DFT results

| Compound | Case | Method | net spin magnetisation per cell [μB] | max. atomic spin moment ms [μB] |
|---|---|---|---|---|
| orthorhombic MgSiN₂ | Sb(Mg), doped with 25% antimony | r²SCANh | 1 | 0.144 |